Calculated properties

When rhombohedral CoNi2CuAl4 intermetallic in R-3m is calculated with r2SCAN-L, the density of states within about 0.4 eV of the Fermi level is 0.383 states/eV per atom.